Computed values

[r2SCAN+rVV10] Ge(110), with one H on each top Ge atom, after adsorbing 0.7 HCl per nm², 1.36 nm² cell (remark: a rebuilt layer, which a real surface needn't reach): Q_Bader (mean) of added H bound to 1 Ge = -0.33 e, r(H-Ge), average bond length for added H atoms bonded to 1 Ge = 1.535 Å
[r2SCAN+rVV10] GaN(10-10) whose top Ga and N atoms carry one OH and one H respectively, after adsorbing 4.1 HF per nm², in-plane supercell area: 0.99 nm2 (remark: a rebuilt layer, which a real surface needn't reach): Q_Bader (mean) of added F bound to 1 Ga = -0.78 e, r(F-Ga), average bond length for added F atoms bonded to 1 Ga = 1.832 Å
[r2SCAN+rVV10] fluorinated anatase TiO2(001) with 4.7 terminal F per nm², after adsorption of 6.2 HF per nm², in-plane supercell area: 1.28 nm2 (remark: a rebuilt layer, which a real surface needn't reach): Q_Bader (mean) of added H bound to 1 O = 0.66 e, r(H-O), average bond length for added H atoms bonded to 1 O = 0.991 Å
[r2SCAN+rVV10] O-covered Au(111) at a coverage of 3.4 O atoms/nm², starting from the clean surface, in-plane supercell area: 0.87 nm2 (remark: a rebuilt layer, which a real surface needn't reach): Q_Bader (mean) of added O bound to 3 Au = -0.83 e, r(O-Au), average bond length for added O atoms bonded to 3 Au = 2.054 Å
[r2SCAN+rVV10] Br-substituted β-Si3N4(10-10) (2.3 N nm⁻² removed from the bare surface, 3 Br added per N removed), in-plane supercell area: 1.32 nm2 (remark: a rebuilt layer, which a real surface needn't reach): Q_Bader (mean) of added Br bound to 1 Si = -0.71 e, r(Br-Si), average bond length for added Br atoms bonded to 1 Si = 2.207 Å
[r2SCAN+rVV10] initially bare Si(111), with adatoms and rest atoms (2×2), after adsorbing 7.8 HBr per nm², 1.53 nm² cell (remark: a rebuilt layer, which a real surface needn't reach): Q_Bader (mean) of added H bound to 1 Si = -0.65 e, r(H-Si), average bond length for added H atoms bonded to 1 Si = 1.484 Å
[r2SCAN+rVV10] 4H-SiC(000-1) with a full H monolayer on the surface C atoms, after 1.0 nm⁻² of the H have been replaced by Cl, in-plane supercell area: 0.98 nm2 (remark: on the hexagonally stacked one of this polytype's two terraces): Q_Bader (mean) of added Cl bound to 1 C = -0.34 e, r(Cl-C), average bond length for added Cl atoms bonded to 1 C = 1.838 Å